First-principles data

When InSbS2 (No. 11) is calculated with r²SCAN+rVV10, the bulk elastic modulus is 39 GPa.
When HfZr2N (No. 20) is calculated with r²SCAN+rVV10, the average volume per atom is 17.9 Å³/atom.
When PmNiGa3 (No. 107) is calculated with r2SCAN, the bulk elastic modulus is 98 GPa.
When Pb3SnTe4 (P4/mmm) is calculated with r²SCAN+rVV10, the bulk elastic modulus is 45 GPa.